rev-vdW-DF2 predicts that SiH3SiH2/Si-terminated CoSi2(111) with an Co precoverage of 5.4 nm⁻² (1.12 nm² surface supercell) has a shortest Si–Co bond length between adsorbate and surface of 2.29 angstrom, a shortest bond between an Si atom of the adsorbate and an Si atom of the surface of 2.74 angstrom, a shortest H–Co bond length between adsorbate and surface of 1.61 angstrom, a max. Si-H bond length (adsorbate) of 1.69 angstrom and an internal Si-Si bond length of the adsorbate of 2.30 angstrom.